Computed values

At the ωB97X-D3(BJ) level, an intermediate complex in the ligand exchange ReF6 + BCl3 → ReClF5 + BCl2F in the gas phase (doublet, both the original and the newly formed bonds present) shows a r_B–F (bond formed during the reaction) of 1.48 Å and a bond order (Mayer) of the B–F bond formed on going from reactants to products of 0.75.
At the PBEsol level, the band of the O-H stretch of OH bonded to two Al (one mode per cell) at the reacting site after the step O-H* + O-Hf(OH)3* → (O)2Hf(OH)2* + H2O (earlier: HfCl4 binds at O-H and loses Cl as HCl, then H2O replaces the grafted group's Cl with OH, releasing HCl (three times)) on hydroxylated α-Al2O3(0001) slab bearing 15.3 bridging OH per square nanometer of surface (A_cell = 1.4 nm²) (remark: not checked against measurements; the product may have lower forms; rough, from few k-points) shows an in-plane infrared intensity Ix + Iy per cell of 23 km/mol.
According to PBEsol on HSE06 geometries, a Ge dopant on a Zr site neighboring a Ge dopant on a Zr site in monoclinic zirconia [P2_1/c] (charge +1, spin 1/2, about Ci symmetry, nucleus: Ge with 5 O at 1.82 to 1.96 Å, part of the defect, 1.85 Å from the atom with the most spin, mean of 2 alike) (remark: the sign means little, as η is near 1) has a germanium-73 quadrupole coupling constant (QCC) of 22.2 MHz.
According to LAK on r2SCAN geometries, a Ga atom (neighbours O at 1.84, 1.84 and 1.94 Å; H at 1.54 Å; nearest metal Ga at 2.96 Å; 1.54 Å from the defect) at an O vacancy holding one H (charge -1; as H on metal; the missing O was bonded to 3 Ga; nearest metals Ga at 1.8 Å, Ga at 1.8 Å, Ga at 1.9 Å, Zn at 3.6 Å and Ga at 3.6 Å) in a-Ga-Zn-O (cation ratio Ga:Zn = 5:1) (remark: such values missed their lab check; a learned potential made the glass; metals trap two of the electrons) has a ⁷¹Ga quadrupolar coupling constant C_Q of -32.1 MHz and an electric field gradient asymmetry parameter of 0.64.